DFT results

| formula | symmetry | method | real permittivity ε′ at 633 nm | imaginary part of the dielectric function at 633 nm |
|---|---|---|---|---|
| strontium rhodium germanide (Sr2Rh3Ge2) | Pmma, orthorhombic | r2SCAN meta-GGA | -1.3 | 18 |
| intermetallic Sr4MgIn | P4/mmm, tetragonal | r2SCAN meta-GGA | -7.0 | 5.8 |